Within r2SCAN meta-GGA, interstitial C in Ni3Si (Pm-3m) (remark: with a doubt in its output) is found to have an E_bind (single C interstitial) of -1.74 eV. Within r2SCAN meta-GGA, Cu3PSe4 (#31) is found to have a ΔH_f of -0.2 eV atom⁻¹. Within r2SCAN meta-GGA, La2Rh2In (#15) is found to have a ΔH_f of -0.8 eV atom⁻¹. Within r2SCAN meta-GGA, Sr4IrO6 (#167) is found to have a rigidity modulus of 51 GPa and a Young's modulus of 133 GPa. ZrAg20Au15 (#25) was studied in r2SCAN meta-GGA, where its average volume per atom equals 18 Å³ per atom. Within r2SCAN meta-GGA, Y2Co5B4 (#69) is found to have a ΔH_f of -0.5 eV atom⁻¹. the Y3GaO6 (110) surface (#36) was studied in the study of adsorption in HSE06+D4 (starting from r2SCAN's structures) (remark: at this coverage), where its HSE06-D4 E_ad of H equals 1.063 eV. PbY4Ti3O14 (R-3m) was studied in r2SCAN meta-GGA, where its D_calc equals 5.75 g/cc, its E_hull (compound itself excluded from the hull) equals 13 meV per atom and its E_coh equals 6.63 eV atom⁻¹. Within r2SCAN meta-GGA, ThBi (#221) is found to have a D_calc of 11.85 g/cc, an E_hull (compound itself excluded from the hull) of 87 meV per atom, an E_coh of 4.77 eV atom⁻¹ and a DOS(E_F) of 0.52 per eV per atom. Within r2SCAN+rVV10, the RbBiTe2 (10-14) surface (#166) is found to have a semilocal EA of 3.50 eV and a semilocal ionization energy of 4.88 eV. InAsF6 (#148) was studied in HSE06 hybrid DFT, where its calculated smallest direct gap equals 4.89 eV. SrGd2BeO5 (#62) was studied in r2SCAN meta-GGA, where its ΔH_f equals -3.3 eV atom⁻¹. Within r2SCAN+U, the (210) surface of CrSnSbO6 (P42nm) (remark: may be polar) is found to have an E_surf of 1.7 J/m². Within RPBE, the (001) surface of Hg3BeS4 (I-42m) (remark: relaxed again to a volume 8% larger than its try's) is found to have a H adsorption energy (RPBE) of 0.53 eV. The (010) surface of GeAsSe (P2221) was studied in r2SCAN+rVV10, where its VBM depth below vacuum equals 5.9 eV. the HfCu2 (11-20) surface (#191) was studied in r2SCAN meta-GGA, where its E_surf equals 2.2 J/m².